Simulation summary

* CaCu4Be in P-6m2: r²SCAN density 5.92 g/cm³, energy above the lowest-energy combination of other phases 45 meV/atom, atomization energy per atom 3.65 eV atom⁻¹, total DOS at the Fermi energy 0.32 per eV per atom
* KGaH4 in Pnma: r²SCAN density 2.11 g/cm³, energy above the lowest-energy combination of other phases -51 meV/atom, atomization energy per atom 2.43 eV atom⁻¹
* Ca2BiH2 in I4/mmm: r²SCAN density 4.93 g/cm³, atomization energy per atom 3.05 eV atom⁻¹, total DOS at the Fermi energy 0.122 per eV per atom
* GeBr2 in Pmn21: optB86b-vdW density 4.36 g/cm³, energy above the lowest-energy combination of other phases 23 meV/atom
* Tl4ZnCl6 in Pmn21: r2SCAN+rVV10 density 5.86 g/cm³, energy above the lowest-energy combination of other phases 18 meV/atom, atomization energy per atom 3.01 eV atom⁻¹
* Ga2ZrCl6 in R-3: rVV10 density 3.04 g/cm³
* NaAlSeS in Pna21: r²SCAN density 2.74 g/cm³, energy above the lowest-energy combination of other phases 10 meV/atom, atomization energy per atom 3.85 eV atom⁻¹
* Na2S2 in Cmce: r²SCAN density 2.03 g/cm³, atomization energy per atom 2.97 eV atom⁻¹ [expt.: Na2S2 (α, Na2O2 type, P-62m): density 2.01 g/cm³]
* SiHCl in Pnma: r2SCAN+rVV10 density 1.83 g/cm³, atomization energy per atom 3.39 eV atom⁻¹
* KICl4 in P4/mcc: r²SCAN density 2.52 g/cm³, energy above the lowest-energy combination of other phases 52 meV/atom, atomization energy per atom 2.16 eV atom⁻¹
* YbCuGe in P63/mmc: BEEF-vdW density 8.55 g/cm³, total DOS at the Fermi energy 1.39 per eV per atom [expt.: YbCuGe (hexagonal): density 9.49 g/cm³ (298 K)]
* BaPtC3 in P6/mmm: r²SCAN density 7.50 g/cm³, atomization energy per atom 6.49 eV atom⁻¹, total DOS at the Fermi energy 0.313 per eV per atom
* Li2CuTaO4 in C2/m: r²SCAN density 6.44 g/cm³, energy above the lowest-energy combination of other phases 32 meV/atom, atomization energy per atom 5.62 eV atom⁻¹
* Sr2ZnSi3 in Imm2: r²SCAN density 3.88 g/cm³, energy above the lowest-energy combination of other phases 12 meV/atom, atomization energy per atom 3.67 eV atom⁻¹, total DOS at the Fermi energy 0.29 per eV per atom
* ReRhPt in Imm2: r²SCAN density 18.67 g/cm³, energy above the lowest-energy combination of other phases 1 meV/atom, atomization energy per atom 6.33 eV atom⁻¹, total DOS at the Fermi energy 0.61 per eV per atom
* AuCrSeS in R3m: r2SCAN+rVV10 density 7.31 g/cm³, energy above the lowest-energy combination of other phases 14 meV/atom, atomization energy per atom 3.96 eV atom⁻¹